At the RPBE//r²SCAN+rVV10 level, the reaction SiH3CH3(g) → SiH2CH3* + H* (dissociative adsorption) at two neighbouring top atoms (bare Si and bare Si) on hydrogen-passivated silicon (111) surface outside the reaction site (periodic surface cell, 1.15 nm²) (remark: not checked against measurements) shows an adsorption energy before reaction (negative if bound) of 0.06 eV and a reaction energy from separated reactants to product of -1.97 eV.
At the r²SCAN+rVV10 level, the reaction O-HfCl3* + N2H4 → O-HfCl2(NHNH2)* + HCl (co-reactant's ligand exchange; following O-H* + HfCl4 → O-HfCl3* + HCl; the grafted Hf is bonded to one O and one OH of the surface) on α-cristobalite SiO$_2$(101) with 4.9 single Si-OH groups per nm² (periodic surface cell, 1.63 nm²) (remark: not checked against measurements) shows an adsorption energy before reaction (negative if bound) of -1.46 eV, a reaction energy from separated reactants to separated products of 0.54 eV, an E$_{rxn}$ at the most stable site found (separated products vs. separated reactants) of 0.31 eV, an E(adsorbed products) − E(separated reactants), before desorption of 0.19 eV and a ΔE$_{des}$ of the gaseous product of 0.35 eV.